Simulation summary

At the DFT-r2SCAN level, elpasolite Rb2NaAlF6 shows a net moment of 0.0 μB per atom.
At the DFT-r2SCAN level, TiCoPt (space group #63) shows a net moment of 0.0 μB per atom.
According to r2SCAN+rVV10, In2SnBi2 (space group #2) has a net moment of 0.0 μB per atom.
According to r2SCAN+rVV10, La2ZnSb4 (space group #115) has a net moment of 0.0 μB per atom.
According to DFT-r2SCAN, Ba3NiSb2O9 (space group #164) has a net moment of 0.0 μB per atom.
At the r2SCAN+rVV10 level, SiSe (space group #225) shows a net moment of 0.0 μB per atom.
At the HSE06+D3 level, ScGeSe3 (space group #148) shows a net moment of 0.0 μB per atom.
According to r2SCAN+U, β-NaMnO2 has a net moment of 0.0 μB per atom.
At the DFT-r2SCAN level, Ca3GaAs3 (space group #62) shows a net moment of 0.0 μB per atom.
At the DFT-HSE06 level, SrCu3Mn4O12 (space group #204) (remark: the magnetic order is undecided) shows a net moment of 0.5 μB per atom.
According to DFT-r2SCAN, Cu2HgGeSe2S2 (space group #5) has a net moment of 0.0 μB per atom.
At the DFT-r2SCAN level, NaCuS2 (space group #66) shows a net moment of 0.0 μB per atom.